Calculated properties

BaGeN2 (space group #122) | r²SCAN+rVV10 | total magnetic moment per atom 0.0 μB/atom